Calculated properties

adsorbate-free Cu(111), Mo atom (bonded to O and 4 Cl, and to Cu of the surface) of intact adsorbed MoOCl4, coverage 1.14 × 10¹⁴ cm⁻² | RPBE ΔSCF on r2SCAN+rVV10 geometries (remark: its lab check passed, but had no case like this; its calibration, in a metal, may not carry over; at best metastable, as a reacted form is lower; less sure for a transition metal in a compound) | Mo 3d5/2 binding energy (referenced to the Fermi level, calibrated to one measured line) 229.38 eV
zinc-blende ZnS(110), with one H2S for each top Zn, a third of them split into SH and H, Mo atom (in ClMoO2; bonded to 2 O and Cl, and to S of the surface) of the adsorbed product of the step S-H* + MoO2Cl2 → S-MoO2Cl* + HCl, coverage 0.82 per nm² | r2SCAN ΔSCF on r2SCAN+rVV10 geometries (remark: its lab check passed, but had no case like this; the surface is metastable, as it has a lower form; its calibration, in a metal, may not carry over; the product may have lower forms; less sure, as electrons probably drifted into a level that the hole pulls down; functionals disagree widely; less sure for a transition metal in a compound) | binding energy Eb of the molybdenum 3d5/2 level with respect to the vacuum level of the surface without adsorbates (calibrated to one measured line) 236.39 eV
Ru(0001), with a quarter layer of O in hcp hollows (2×2), Mo atom (in ClMoO2; bonded to 2 O and Cl, and to O of the surface) of the adsorbed product of the step MoO2Cl2 → MoO2Cl* + Cl*, coverage 0.99 per nm² | PBEsol ΔSCF on r2SCAN+rVV10 geometries (remark: its lab check passed, but had no case like this; its calibration, in a metal, may not carry over; the product may have lower forms; less sure for a transition metal in a compound) | Mo 3d5/2 binding energy (referenced to the Fermi level, calibrated to one measured line) 229.75 eV
bare Mo(110), surface Mo atom (bonded to 10 Mo, and to C of the adsorbate; level with the adsorbate-free surface's top heavy atom; one of 3 alike) beside the adsorbed product of the step NMe2* → NMe* + CH3* (earlier: NMe2 is adsorbed alone), coverage 0.89 per nm² | r2SCAN ΔSCF on r2SCAN+rVV10 geometries (remark: its lab check passed, but had no case like this; the product may have lower forms) | Mo 3d5/2 binding energy (referenced to the Fermi level, calibrated to one measured line) 227.75 eV | Mo 3d5/2 BE shift from the substrate signal -0.14 eV | initial-state contribution to the Mo 3d5/2 core-level shift relative to the substrate peak -0.02 eV | Mo 3d5/2 XPS shift due to final-state effects, measured from the substrate's own peak -0.12 eV
bare NiAl(110), Mo atom (bonded to 2 O and 2 Cl, and to Ni of the surface) of intact adsorbed MoO2Cl2, coverage 1.08 per nm² | r2SCAN ΔSCF on r2SCAN+rVV10 geometries (remark: its lab check passed, but had no case like this; its calibration, in a metal, may not carry over; less sure for a transition metal in a compound) | Mo 3d5/2 binding energy (referenced to the Fermi level, calibrated to one measured line) 229.26 eV
monoclinic HfO2(010) between Mo(110) electrodes, Mo atom (bonded to 1 O at 2.16 Å and 8 Mo at 2.61 to 3.13 Å; in the electrode's outer plane) in a stack | PBEsol ΔSCF on r2SCAN geometries (remark: atoms' shifts narrowly missed their lab check; one small model of the interface) | Mo 3d5/2 binding energy relative to the Fermi level, calibrated to one measured line 228.02 eV | Mo 3d binding energy shift relative to the average peak position in the electrode interior -0.17 eV | Mo 3d core-level shift in the initial-state approximation, referenced to the mean line inside the electrode -0.05 eV | Mo 3d BE shift due to final-state effects, relative to the mean BE inside the electrode -0.12 eV
α-cristobalite SiO2(101) surface with 4.9 single silanol groups per nm², Mo atom (in Cl2MoO; bonded to O and 2 Cl, and to 2 O of the surface) of the adsorbed product of the step O-MoOCl3* + H → O-MoOCl2* + HCl (earlier: MoOCl4 binds at O-H and loses Cl as HCl), coverage 0.61 × 10¹⁴ cm⁻² | PBEsol ΔSCF on r2SCAN+rVV10 geometries (remark: its lab check passed, but had no case like this; its calibration, in a metal, may not carry over; the product may have lower forms; about the mean of a spin-split line; functionals disagree widely; less sure for a transition metal in a compound) | binding energy Eb of the molybdenum 3d5/2 level with respect to the vacuum level of the surface without adsorbates (calibrated to one measured line) 237.28 eV
amorphous Al2O3 film between (110)-oriented molybdenum electrodes, Mo atom (bonded to 3 Al at 2.63 to 3.09 Å and 10 Mo at 2.68 to 3.23 Å; in the electrode's outer plane) in a stack | r2SCAN ΔSCF (remark: atoms' shifts narrowly missed their lab check; one small model of the interface; the stack has a lower, rebuilt form) | Mo 3d5/2 binding energy relative to the Fermi level, calibrated to one measured line 227.91 eV | Mo 3d binding energy shift relative to the average peak position in the electrode interior -0.16 eV
a-InGaZnO4 functionalized with OH at 6.9 groups/nm², Mo atom (in ClMoO2; bonded to 2 O and Cl, and to O of the surface) of reacted MoO2Cl2 (split into ClMoO2 (on O) and Cl (on Ga)), coverage 0.86 × 10¹⁴ cm⁻² | r2SCAN ΔSCF on r2SCAN+rVV10 geometries (remark: its lab check passed, but had no case like this; one small patch, and a learned potential made the glass; the surface is metastable, as it has a lower form; its calibration, in a metal, may not carry over; other products may be lower; less sure, as electrons probably drifted into a level that the hole pulls down; functionals disagree widely; less sure for a transition metal in a compound) | binding energy Eb of the molybdenum 3d5/2 level with respect to the vacuum level of the surface without adsorbates (calibrated to one measured line) 237.48 eV
Si(111)–OH (one Si–OH bond on each surface Si), Mo atom (in ClMoO2; bonded to 2 O and Cl, and to O of the surface) of the adsorbed product of the step O-H* + MoO2Cl2 → O-MoO2Cl* + HCl, coverage 0.87 × 10¹⁴ cm⁻² | PBEsol ΔSCF on r2SCAN+rVV10 geometries (remark: its lab check passed, but had no case like this; an idealized termination; its calibration, in a metal, may not carry over; the product may have lower forms; less sure, as electrons probably drifted into a level that the hole pulls down; functionals disagree widely; less sure for a transition metal in a compound) | binding energy Eb of the molybdenum 3d5/2 level with respect to the vacuum level of the surface without adsorbates (calibrated to one measured line) 235.53 eV
Mo(110)/a-SiO2/Mo(110) stack with 1.8 extra O atoms per nm², Mo atom (bonded to 1 O at 2.16 Å and 8 Mo at 2.56 to 3.14 Å; in the electrode's outer plane) in a stack | LAK ΔSCF on r2SCAN geometries (remark: atoms' shifts narrowly missed their lab check; one small model of the interface; the stack has a lower, rebuilt form) | Mo 3d5/2 binding energy relative to the Fermi level, calibrated to one measured line 227.93 eV | Mo 3d binding energy shift relative to the average peak position in the electrode interior -0.19 eV
β-Si3N4 (0001) with surface densities of 6.0 nm⁻² for NH2 and 6.0 nm⁻² for NH, Mo atom (in F4H2MoN; bonded to 4 F and N, and to N of the surface) of the adsorbed product of the step N-MoF5* + NH3 → N-MoF4(NH2)* + HF (earlier: MoF6 binds at N-H and loses F as HF), coverage 0.67 × 10¹⁴ cm⁻² | HSE06 ΔSCF on r2SCAN+rVV10 geometries (remark: its lab check passed, but had no case like this; its calibration, in a metal, may not carry over; the product may have lower forms; less sure, as electrons probably drifted into a level that the hole pulls down; functionals disagree widely; less sure for a transition metal in a compound) | binding energy Eb of the molybdenum 3d5/2 level with respect to the vacuum level of the surface without adsorbates (calibrated to one measured line) 236.61 eV